Calculated properties

2H-WS2 (P63/mmc) with Se on 2.08% of the S sites (7.7×10²⁰ cm⁻³) (bulk layered crystal, periodic array of neutral dopants, at the undoped r2SCAN+rVV10 lattice, no spin-orbit coupling) was studied in TASK on r2SCAN+rVV10 geometries (remark: not checked against measurements), where its dopant scattering potential for electrons (rms matrix element times cell volume, between states 0.66 Å⁻¹ apart and 0.00 eV from the band edge) equals 6 eV Å³. Within TASK on r2SCAN geometries, hexagonal wurtzite CdSe (P6₃mc) containing 4.9×10²⁰ Al per cm³ on Cd sites, 2.78% of them (periodic array of neutral dopants, at the undoped r2SCAN+rVV10 lattice, no spin-orbit coupling) (remark: not checked against measurements) is found to have a dopant scattering potential for electrons (rms matrix element times cell volume, between states 0.45 Å⁻¹ apart and 0.98 eV from the band edge) of 67 eV Å³. Within LAK on r2SCAN geometries, anatase TiO2 (I41/amd) with Ta on 1.56% of the Ti sites (4.6×10²⁰ cm⁻³) (periodic array of neutral dopants, at the undoped r2SCAN lattice, no spin-orbit coupling) (remark: not checked against measurements) is found to have a dopant scattering potential for electrons (rms matrix element times cell volume, between states 0.66 Å⁻¹ apart and 0.12 eV from the band edge) of 5 eV Å³. BP (F-43m) with 6.25% of the P atoms replaced by O (2.7×10²¹ cm⁻³) (periodic array of neutral dopants, at the undoped r2SCAN lattice, site symmetry 3m, no spin-orbit coupling) was studied in TASK on r2SCAN geometries (remark: not checked against measurements), where its dopant scattering potential for electrons (rms matrix element times cell volume, between states 1.39 Å⁻¹ apart and 0.10 eV from the band edge) equals 14 eV Å³.